Crystal; Symmetry; Case; Method; Remark; top zone-centre optical mode [1/cm]
CrB4; Immm; +1.6% biaxial strain in the (001) plane; PET-OMAD-S (machine-learned potential); without LO-TO splitting; 921